DFT results

Cd1 Cu1 La1 P2 [P3m1, trigonal]; r2SCAN; shear elastic modulus 31 GPa; Young's modulus E 82 GPa
Ba5 Pd2(100) surface [C2/c, monoclinic]; r2SCAN; DFT-r2SCAN adsorption energy of atomic hydrogen -0.77 eV; DFT-r2SCAN adsorption energy of atomic oxygen -2.79 eV; difference in adsorption energies (H minus O) at the r²SCAN level 2.02 eV
Ag1 Dy2 O4 [Cmce, orthorhombic]; HSE06 (remark: 4f levels left out); calculated E_gap 1.32 eV
O2 Pb1 Rb2 [P-1, triclinic]; r²SCAN+rVV10; ΔE_f -1.41 eV atom⁻¹
Bi1 K2 Sn1(010) surface [Pbcm, orthorhombic]; r²SCAN+rVV10; surface energy σ 0.39 J/m2
Cd2 Mg1 Se4 Zn1 [I-4, tetragonal]; r2SCAN; ΔE_f -0.96 eV atom⁻¹
Ge2 Nb1 Zr2 [P4/mbm, tetragonal]; r²SCAN+rVV10; shear elastic modulus 100 GPa; Young's modulus E 246 GPa
N3 Ti1 Zr2(10-12) surface [P-3m1, trigonal]; RPBE; DFT-RPBE adsorption energy E_ads of N 0.57 eV
In2 Rb3 Sb3 [Cmcm, orthorhombic]; r²SCAN+rVV10; volume per atom 36.6 A^3/atom
Hf15 O32 Ta1 [P1, triclinic]; r2SCAN; volume per atom 11.5 A^3/atom
C1 N1 Th2 [R-3m, rhombohedral]; r²SCAN+rVV10; volume per atom 18.3 A^3/atom
Ir7 Tc1 [Fm-3m, cubic]; r2SCAN; total magnetic moment per atom 0.00 Bohr magnetons per atom